We ran RPBE//rev-vdW-DF2 on SiH2I adsorbed on the Co/Si termination of CoSi2(110) (remark: the same calculation in rev-vdW-DF2 missed its lab check) and found that its formation energy (against SiH4(g), HI(g) and H2(g)) is -1.17 eV. When the gas-phase ion-pair formation e⁻ + ZrF4(OMe2) → ZrF3(OMe2)⁺ + F⁻ + e⁻ is calculated with B2GP-PLYP-D3(BJ)//ωB97X-D3(BJ) (remark: not checked against measurements), the thermochemical threshold energy at 0 K is 9.12 eV. When a substitutional chromium impurity at the gallium site (CrGa) in IGZO (space group #10) (Ga and Zn ordered in rows, charge +2, spin 1/2, about Cs symmetry, nucleus: O with 1 Cr at 1.63 Å and 2 Zn at 2.16 Å, 1.63 Å from the atom with the most spin) is calculated with r2SCAN on HSE06 geometries, the quadrupole coupling eQVzz/h of ¹⁷O is -1.69 MHz and the net spin on the atom (in its Voronoi cell) is -0.086 electrons. When an O atom (bonded to C and Al; accepting 2 H bonds from N) of intact adsorbed AlMe2(OiPr) on NH2/NH3-terminated AlN(0001) (3:1, one adsorbate on each top Al atom) (1.00 nm⁻² coverage) is calculated with r2SCAN+rVV10 (remark: the slab has an unscreened polarization field), the bond length O-C is 1.42 Å, the bond length O-Al is 1.76 Å, the shortest hydrogen-bond length from H to its acceptor (accepted from N) is 1.87 Å and the height above the adsorbate-free surface's top heavy atom is 2.1 Å. When a single Ir adatom on a pseudomorphic Ir monolayer on Ru(0001) is calculated with r2SCAN+rVV10 (remark: the added element's arrangement is assumed), the distance to the nearest Ir atom (at its lowest site) is 2.46 Å, the height above the clean surface's outermost atom (at its lowest site) is 1.88 Å, the Bader charge (at its lowest site) is -0.07 e, the magnitude of its Hirshfeld spin moment (at its lowest site) is 0.92 μB and the energy in the hcp hollow less that in the fcc hollow is -0.196 eV. We ran LAK on r2SCAN geometries on an O atom (bonded to 1 In and 2 Ga; to 2 Ga and 1 Zn without the defect; 3.88 Å from the defect) at an O vacancy holding one H (charge -1; as H on metal; the missing O was bonded to 1 In, 1 Ga and 1 Zn; nearest metals Zn at 1.8 Å, In at 2.3 Å, Ga at 2.8 Å, Zn at 3.2 Å and Ga at 3.5 Å) in amorphous In-Ga-Zn oxide (In:Ga:Zn = 1:3:2) (remark: such values missed their lab check; a learned potential made the glass; metals trap two of the electrons, and in HSE06 such forms are almost never as stable as charge +1; includes a lasting rearrangement of the glass) and found that its quadrupole coupling C_Q of ¹⁷O is 4.15 MHz. When a freestanding [110]-oriented nanowire, 0.49 nm in diameter, of rhodium aluminide (space group #221) (6 atoms/cell, cell formula Al3Rh3, 300 K, I ∥ wire axis) is calculated with PBEsol + non-self-consistent spin-orbit coupling on rescaled r2SCAN geometries (remark: not checked against measurements), the ballistic conductance (Fermi level shifted by -0.2 eV) is 2.90 G₀, the ballistic conductance (Fermi level shifted by -0.1 eV) is 1.58 G₀, the ballistic conductance (Fermi level shifted by +0.1 eV) is 1.08 G₀ and the ballistic conductance (Fermi level shifted by +0.2 eV) is 2.56 G₀. We ran HSE06-D3(BJ)//r2SCAN+rVV10 on ethanethiol adsorbed on amorphous SiO2 with 4.1 OH per nm² (1.45 nm² cell) (remark: not checked against measurements; one patch of a glass that a learned potential made; the slab has a lower form) and found that its molecular adsorption energy (negative if bound) is -0.91 eV. We ran HSE06-D3(BJ)//r2SCAN+rVV10 on the etch step (*Si)3Si• + BCl3(g) → (*Si)3SiCl + BCl2(g) (the dangling bond taking Cl from BCl3) on Si(111) with a monolayer of H (one on each outermost Si atom) (1.15 nm² slab model) (remark: not checked against measurements; a state is metallic, and so sensitive to the k-mesh; its electronic state is in doubt) and found that its adsorption energy before reaction (negative if bound) is -0.37 eV. We ran r2SCAN+rVV10 on an unsupported 8-cation-layer (011) slab cleaved from ferroelectric o-ZrO2 (Pca21) (bulk P ∥ c, 1 × [substitutional N_O on the +P face, H⁺(ads) on the −P face] per 38 Å² cell) (remark: not checked against measurements) and found that its mean cation Bader charge in cation layer 1 (counted from the polarization's positive face) is 2.54 e, its mean cation Bader charge in cation layer 2 (counted from the polarization's positive face) is 2.62 e, its mean cation Bader charge in cation layer 3 (counted from the polarization's positive face) is 2.66 e, its mean cation Bader charge in cation layer 4 (counted from the polarization's positive face) is 2.67 e, its mean cation Bader charge in cation layer 5 (counted from the polarization's positive face) is 2.68 e and its mean cation Bader charge in cation layer 6 (counted from the polarization's positive face) is 2.68 e. When the gas-phase reaction Al(dmap)Cl2 → AlHCl2 + CH3N(CH3)CH2C(CH3)O (dmap: 1-dimethylamino-2-propoxide) is calculated with optB88-vdW//PBE0-D3(BJ) (remark: the same calculation in ωB97M-V missed its lab check on main-group barriers; the saddle lies below the separated products), the activation enthalpy at 298 K (one step) is 223.2 kJ/mol. When the reaction Si-O + HF → Si-F + H-O of one molecule with one Si-O bond in borosilicate glass with four B to 15 Si (modelled as Si30B8O72) (at one 1.63 Å bond picked as typical, with the attacked Si bonded to 4 O, and the leaving O to 2 Si at an angle of 126° to the bond, in the product) is calculated with r2SCAN+rVV10 (remark: the glass is a bond-switching model), the Bader charge of the attacked Si is 3.27 e, the Bader charge of the leaving O is -1.45 e, the Bader charge of the molecule's F is -0.86 e and the Bader charge of the transferred H is 0.66 e. We ran r2SCAN+rVV10 on a substrate-free film of 3 cation layers cut parallel to (10-10) from a wurtzite-type GaN crystal (P63mc) (clean slab) (remark: not checked against measurements) and found that its spacing between cation layers 1 and 2 (counted from the surface, mean of both faces) is 2.672 Å. We ran transition-state theory on optB88-vdW//r2SCAN+rVV10 on the reaction O-H* + HfCp(OMe)3 → O-Hf(C5H5)(OMe)2* + MeOH (HfCp(OMe)3 = (cyclopentadienyl)trimethoxohafnium) on Cu2O(100) slab with 5.6 bridge-bonded OH per nm² (native Cu oxide model) (10 Pa gas pressure, 1.43 nm² cell) (remark: r2SCAN+rVV10 missed its lab check on sticking probabilities) and found that its Arrhenius activation energy of the reaction from the adsorbed state (250 °C) is 0.12 eV, its log10 of the rate constant of the reaction from the adsorbed state in s⁻¹ (250 °C) is 12.3, its log10 of the reverse rate constant in s⁻¹ (250 °C) is 9.3 and its log10 of the reaction probability per collision (250 °C) is 0.0. We ran r2SCAN + T-matrix and Boltzmann transport on Ta on Al's site in zinc-blende AlP (space group F-43m) (neutral, 2 unpaired electrons, 1e20 defects/cm³) (remark: this method missed its lab check; leaves out scattering by the defect's spin or reorientation) and found that its mean phonon-defect scattering rate from the force-constant change alone (1 THz) is 0.058 ns⁻¹, its mean phonon-defect scattering rate from the force-constant change alone (1.5 THz) is 0.32 ns⁻¹, its mean phonon-defect scattering rate from the force-constant change alone (2 THz) is 1.2 ns⁻¹, its mean phonon-defect scattering rate from the force-constant change alone (3 THz) is 10 ns⁻¹, its mean phonon-defect scattering rate from the force-constant change alone (4 THz) is 45 ns⁻¹ and its mean phonon-defect scattering rate from the force-constant change alone (6 THz) is 34 ns⁻¹. We ran RPBE//rev-vdW-DF2 on SiH2 adsorbed on Si-terminated Mo3Si(110) (remark: the same calculation in rev-vdW-DF2 missed its lab check) and found that its formation energy (against SiH4(g) and H2(g)) is -0.60 eV. When the reaction CH3N(CH)CH2CH2N(CH3)CH3* → CH3N(CH)CH2CH2N(CH2)CH3* + H* on Al/Co-terminated CoAl(110) is calculated with optB88-vdW//rev-vdW-DF2 (remark: the same calculation in rev-vdW-DF2 missed its lab check), the activation barrier from the adsorbed reactant is 1.06 eV. We ran r2SCAN+rVV10 on a substitutional titanium impurity at the germanium site (TiGe) in orthorhombic germanium selenide (remark: this charge state isn't settled) and found that its distance from the Ti atom to its nearest neighbour, Se (charge -1) is 2.63 Å and its displacement of the Ti atom from the lattice site (charge -1) is 0.82 Å. When the aqueous reaction H2O + [Si(OH)3(OIn(OH)3)]⁻ → Si(OH)4 + [In(OH)4]⁻ (pure water as a continuum only, non-dissociated solutes at 1 mol/L) is calculated with ωB97M-V/C-PCM//B3LYP-D4 (remark: checked against only a few measurements), the Gibbs energy of reaction at 25 °C is 25.7 kJ/mol. When a surface Ru atom (bonded to 6 Al and 4 Ru, and to C and Al of the adsorbate; 0.2 Å above the adsorbate-free surface's top heavy atom) beside intact adsorbed AlMe2(OiPr) on bare RuAl (110) substrate (1.00 nm⁻² coverage) is calculated with PBEsol ΔSCF on r2SCAN+rVV10 geometries (remark: its lab check passed, but had no case like this; at best metastable, as a reacted form is lower), the core-level Ru 3d5/2 binding-energy shift (relative to the substrate's own line) is 0.17 eV. When Hg on Si's site in beta-Si3N4 (space group P63/m) (net spin 1 μB at charge -1 and 0 μB at charge -2) is calculated with DFT (r2SCAN) (remark: from an extrapolated curve; such barriers missed their lab check, and real ones can be far lower), the classical capture barrier from the configuration-coordinate curves (hole capture at charge -2) is 0.31 eV. When the body-centred cubic W(110) / Si / body-centred cubic W(110) stack with Si at 7 × 10¹⁴ cm⁻² (written bottom/top, parallel close-packed rows) is calculated with PBEsol+SOC + Landauer transport (remark: the same calculation in r2SCAN missed its lab check on sharp joins of pure metals; an idealized interface; a lower structure may exist), the specific resistance is 1.74 fΩ m², the mean electron reflection probability is 56.4 % and the Landauer conductance per area is 0.3253 ×10¹⁵ S/m². When a C atom (bonded to 3 H and Si, and to Ta of the surface; one of 2 alike) of intact adsorbed SiMe3(NHSiMe3) on bare cubic TaN(100), distorted (coverage 0.65 per nm²) is calculated with RPBE ΔSCF on r2SCAN+rVV10 geometries (remark: not checked against measurements; the thin slab distorts; the surface is metastable, as it has a lower form; the slab is probably too thin, so it may be 0.4 eV off; at best metastable, as a reacted form is lower; the hole is probably overscreened in this small cell), the core-level C 1s binding-energy shift (relative to C bonded to 3 H and Si in gaseous SiMe3(NHSiMe3), after adding the adsorbate-free surface's work function) is -1.05 eV. When an O atom (neighbours Ga at 1.90 Å (which has 3 O), Ga at 1.93 Å (5 O), In at 2.32 Å (3 O), In at 2.33 Å (5 O); 2.24 Å from the defect) at an O vacancy holding one H (charge -1; as H on metal; the missing O was bonded to 2 In and 1 Ga; nearest metals Ga at 1.8 Å, In at 2.2 Å, In at 2.2 Å, Ga at 3.4 Å and In at 3.5 Å) in a-In–Ga–Zn–O with cation ratio In:Ga:Zn = 2:3:1 is calculated with DFT (r2SCAN) (remark: such values missed their lab check; a learned potential made the glass; it may ionize in a larger cell; metals trap two of the electrons, and in HSE06 such forms are almost never as stable as charge +1; includes a lasting rearrangement of the glass), the quadrupole coupling C_Q of ¹⁷O is 2.92 MHz and the field-gradient asymmetry η is 0.11. When a Hf atom (in C12H27HfO3; bonded to 3 O, and to 3 O of the surface) of the adsorbed product of the step O-H* + Hf(OtBu)4 → O-Hf(OtBu)3* + tBuOH on hydroxylated α-Al2O3(0001), with 15.3 bridging OH per nm² (coverage 0.73 per nm²) is calculated with r2SCAN on r2SCAN+rVV10 geometries (remark: the product may have lower forms), the Bader charge of Hf (ground state) is 2.64 e, the Bader charge of Hf (with the core hole, counting its charge) is 2.79 e and the adsorbate's gain of Bader electrons with the core hole (which overstates the charge transfer) is 0.30. We ran PBEsol ΔSCF on r2SCAN+rVV10 geometries on a C atom (in C5HF6O2; bonded to 3 F and C; one of 2 alike) of reacted hexafluoroacetylacetone (enol) (split into C5HF6O2 (on Mo) and H (on O)) on Mo(110) surface with a 1/2 ML (2×1) oxygen overlayer in threefold sites (0.89 nm⁻² coverage) (remark: not checked against measurements; other products may be lower) and found that its core-level C 1s binding-energy shift (relative to C bonded to 3 F and C in gaseous Hhfac, 1.32, 1.34, 1.35 and 1.54 Å from its heavy neighbours, after adding the adsorbate-free surface's work function) is -2.37 eV. We ran rev-vdW-DF2 on stepped Rh(211) with one Rh atom at a depth of 0.7 Å replaced by Sb and found that its height of Sb above the clean surface's top atoms is -0.40 Å, its displacement of Sb from the lattice site is 0.33 Å, its distance from Sb to the nearest Rh is 2.69 Å, its Bader charge of Sb is 0.54 e and its largest displacement of a host atom is 0.06 Å. When an anatase TiO2 supercell of 8 formula units with 1 B and 1 Ta substituting for Ti (fully optimized lattice, most stable atomic arrangement found) is calculated with HSE06 on r2SCAN+rVV10 geometries (remark: the same calculation in r2SCAN+rVV10 missed its lab check; these methods wrongly put other TiO2 phases below rutile), the energy relative to the rutile phase is -37.1 meV per formula unit. When thermal ALD of NiAl on Al/Ni-terminated NiAl(110) from Ni(CH2CHCH2)Cp, then AlH3(N(CH3)3) (doses: 10 Pa for 2 s then 100 Pa for 10 s, with 5 s purges) is calculated with a mean-field microkinetic model on rev-vdW-DF2 (worse than guessing on published processes) (remark: this model missed its lab check; the model has no sink for the precursor's carbon, so any that stays limits growth; the cycles deposit an excess of the co-reactant's metal, off the film's composition, with solid Al4C3 favoured; the co-reactant alone keeps depositing its own metal), the net Al growth per cycle (200 °C) is 1.3e+07 atoms/nm² and the net Ni growth per cycle (200 °C) is 0.23 atoms/nm². When a ferroelectric Pca2_1 Hf0.5Zr0.5O2(001) film sandwiched between W(110) electrodes under short-circuit conditions (8 cation planes thick, ordered alloy, bcc W strained to fit the film, abrupt single-domain model, polarization counted from cubic fluorite, with 1/2 O removed for each outermost cation at its top interface, polarized toward the top interface) is calculated with LDA on r2SCAN+rVV10 geometries (remark: not checked against measurements), the out-of-plane electric field in the film (negative if it opposes the polarization) is -2.4 MV/cm. When Mo((CH3)3CN)2(CH3NCH2)(N(CH3)2) adsorbed on Mo/N-terminated β-Mo2N(001) is calculated with rev-vdW-DF2 (remark: the program warned about an electronic state), the shortest bond from adsorbate Mo to surface Mo is 2.75 Å, the shortest bond from adsorbate C to surface Mo is 2.29 Å, the shortest bond from adsorbate N to surface Mo is 2.01 Å, the longest Mo-N bond length within the adsorbate is 2.34 Å, the longest C-N bond length within the adsorbate is 1.50 Å and the longest C-C bond length within the adsorbate is 1.55 Å. We ran RPBE//rev-vdW-DF2 on the reaction MoH2Cp2* → MoH2(cyclo[CCHCHCHCH])(Cp)* + H* on Si-terminated Mo5Si3(110) (remark: this method puts whole depositions too far uphill) and found that its reaction energy (each species adsorbed separately) is -0.53 eV.